Q: What does r²SCAN+rVV10 give for Sn(NMe2)4 adsorbed on Si0.5Ge0.5(100)-(2×1), with one Cl on each dimer atom (coverage 0.82 per nm², intact) (remark: not checked against measurements; the gap nearly closes, so it's sensitive to the cell and method; one random arrangement of the alloy)?
A: The adsorbate binding energy E_b (more negative = stronger binding) is -0.60 eV.

Task: estimate the r²SCAN-D4//ωB97X-D3(BJ) result for the product complex of the gas-phase reaction Hf(CH3O)(MeCp)2(CH3) + SiH(NH2)3 → HfH(CH3O)(MeCp)2 + Si(CH3)(NH2)3 (singlet; second reactant: a molecular model of a hydride on nitride; surface modeled: silicon nitride) (remark: not checked against measurements).
Answer: ΔH(298 K) relative to separated reactants -52.3 kJ mol⁻¹

Q: What does HSE06 on r²SCAN geometries give for a Ga atom (bonded to 4 O; 3.65 Å from the defect) at an O vacancy (charge 0; the missing O was bonded to 2 Ga and 1 Zn; nearest metals Zn at 1.4 Å, Ga at 1.7 Å, Ga at 2.8 Å, Ga at 3.6 Å and In at 3.7 Å) in reduced-density amorphous InGaZnO4 (ρ = 5.24 g cm⁻³) (remark: such values missed their lab check; a learned potential made the glass)?
A: The nuclear quadrupole coupling constant C_Q of ⁷¹Ga is 15.7 MHz.

Task: estimate the LAK on r²SCAN geometries result for an O atom (bonded to 3 In and 1 Zn; 3.17 Å from the defect) at an O vacancy (charge 0; the missing O was bonded to 3 In and 2 Zn; nearest metals In at 1.5 Å, Zn at 2.2 Å, Zn at 2.3 Å, In at 2.6 Å and In at 2.6 Å) in non-crystalline In-Zn oxide of metal composition In:Zn = 1:5 (remark: such values missed their lab check; a learned potential made the glass).
Answer: ¹⁷O quadrupolar coupling constant C_Q 2.49 MHz

Q: What does transition-state theory on r²SCAN+rVV10 give for Ge2H6 adsorbed on SiOCH, modeled as methylated amorphous SiO2 with 2.8 Si-CH3 and 1.4 OH per nm² (simulation cell cross-section 1.45 nm²) (remark: not checked against measurements; one patch of a glass that a learned potential made; the slab may have a lower form)?
A: The molecular desorption activation energy from the local Arrhenius slope at 250 °C is 0.31 eV, the log10 A (s⁻¹), molecular desorption, 250 °C is 15.7, the log10 of the rate coefficient for molecular desorption in s⁻¹ at 150 °C is 12.0 and the log10 of the rate coefficient for molecular desorption in s⁻¹ at 250 °C is 12.7.

Task: estimate the PBEsol on r²SCAN geometries result for slip by 1/3[-12-10] on (10-10) in SiC [P63mc] (between atomic planes 0.89 Å apart, between its closer planes) (remark: not checked against measurements).
Answer: γ_us (normal and lateral relaxation) 3793 mJ/m²

Q: What does LDA on r²SCAN+rVV10 geometries give for a free-standing (112) film of 8 cation layers cut from tetragonal (P42/nmc) Hf0.5Zr0.5O2 (indexed on a 3.6 × 3.6 × 5.2 Å cell, Hf and Zr in alternate planes, with 3 × (O added as a peroxide) on each face per 37 Å² cell) (remark: not checked against measurements; it may have no barrier to the lower form; only metastable)?
A: The specific surface energy (mean of both faces, relative to the crystal and free O2 at 0 K) is 1.76 J m-2, the ΔE vs. bulk m-phase (P21/c) and free O2 at 0 K is 589.5 meV per cation and the size of the vacuum-level shift from one face to the other is 0.23 eV.

Task: estimate the HSE06 + Boltzmann transport with a constant relaxation time result for TaRhSi [Pnma] (r2SCAN cell and atomic positions, with c > a > b) (remark: the same calculation in r2SCAN missed its lab check on Hall coefficients for a constant mean free path; the mean Hall coefficient's sign depends on the scattering that is assumed).
Answer: ordinary low-field Hall coefficient R_H for B ∥ a at 295 K (negative for electrons) -13.3 ×10⁻¹⁰ m³/C, normal Hall coefficient at 295 K (low field along b, negative for n-type conduction) 1.74 ×10⁻¹⁰ m³/C, ordinary Hall resistivity per unit field ρ_H/B at 295 K for weak B along c (negative for electron-like conduction) -32.3 ×10⁻¹⁰ m³/C and direction-averaged ordinary low-field Hall coefficient R_H at 295 K (negative for electrons) -14.6 ×10⁻¹⁰ m³/C